Computed values

Pb2SnSSe2 (Immm) (uniaxially strained by -1.5% along [100]) was studied in PBEsol, where its longest distance from Se to its first shell of neighbours equals 3.059 Å and its mean transverse strain equals 0.491 %.
Within PBEsol, MgZnSeTe (Pmm2) is found to have a longest distance from Se to its first shell of neighbours of 2.578 Å.
beta-SnSe (Cmcm) (+2% biaxial strain in the (010) plane) was studied in rev-vdW-DF2, where its longest distance from Se to its first shell of neighbours equals 3.083 Å and its strain normal to the (010) plane equals -0.455 %.
lead(II) selenide (Cmcm) (at a pressure of 1 GPa) was studied in rev-vdW-DF2, where its longest distance from Se to its first shell of neighbours equals 3.078 Å and its change in volume equals -2.619 %.
Within PBE+D3(BJ), HfZrSe4 (C2/m) (uniaxially strained by -1% along [100]) is found to have a longest distance from Se to its first shell of neighbours of 2.685 Å and a mean transverse strain of 0.196 %.
Within PBE+D3(BJ), InGaSeTe (Cm) (+0.75% biaxial strain in the (100) plane) is found to have a longest distance from Se to its first shell of neighbours of 2.661 Å and a strain normal to the (100) plane of -0.579 %.
Within rev-vdW-DF2, FeSe (Cmme) (+1.2% biaxial strain in the (001) plane) is found to have a longest distance from Se to its first shell of neighbours of 2.333 Å and a strain normal to the (001) plane of -1.177 %.
Within r²SCAN, Cu3PSe4 (Pmn21) (+1% biaxial strain in the (100) plane) is found to have a longest distance from Se to its first shell of neighbours of 2.436 Å and a strain normal to the (100) plane of -0.805 %.
Within r²SCAN+D3(BJ), NbW3Se8 (Pmm2) (uniaxially strained by -2% along [100]) is found to have a longest distance from Se to its first shell of neighbours of 2.591 Å and a mean transverse strain of 0.372 %.
Within PBEsol, Cd2Hg2SeSTe2 (Pmm2) ((010) in-plane biaxial strain of -2.25%) is found to have a longest distance from Se to its first shell of neighbours of 2.691 Å and a strain normal to the (010) plane of 2.287 %.
Li2PbHfSe4 (Pmm2) (at a pressure of 1 GPa) was studied in PBEsol, where its longest distance from Se to its first shell of neighbours equals 2.856 Å and its change in volume equals -2.740 %.
Within PBE+D3(BJ), Sb4Se3SI4 (Pm) (uniaxially strained by -1% along [100]) is found to have a longest distance from Se to its first shell of neighbours of 2.799 Å and a mean transverse strain of 0.247 %.